At the PET-OMat-S (machine-learned potential) level, the neutral Hᵢ defect in hexagonal InAuMg (P6̄2m, hexagonal) (27-atom cell, from the pure elements) shows a formation energy E_f of 0.64 eV.

At the GGA-PBEsol level, the Mg_Hf defect in orthorhombic HfO₂ (Pca2₁, orthorhombic) (1 in 8) shows a reflectivity at 589 nm of 9.475 %, a real part of the complex refractive index at 589 nm of 1.827, an Im(ñ) at 589 nm of 0.284, a real part of the complex refractive index at 193 nm of 2.737 and an Im(ñ) at 193 nm of 0.835.

At the r2SCAN meta-GGA level, the Nb_Rh defect in tetragonal RhV (P4/mmm, tetragonal) (1 in 16) shows a cell parameter a of 2.736 Å, a c-axis length of 3.633 Å, a doped-site bond distance d_avg, averaged over the 12 nearest neighbours of 2.777 Å and a relative change in volume per atom of 1.501 %.

At the GGA-PBEsol level, the neutral Nᵢ defect in hexagonal RuBa₃N₃ (P6₃/m, hexagonal) (28-atom cell) shows an electronic DOS in a window of about ±0.4 eV centered on the Fermi energy of 0.640 states/eV per atom.